Simulation summary

Sr2Mg2SiGa in P21/m | OFR2 | density of states N(E) averaged over approximately EF ± 0.4 eV 0.409 states/eV per atom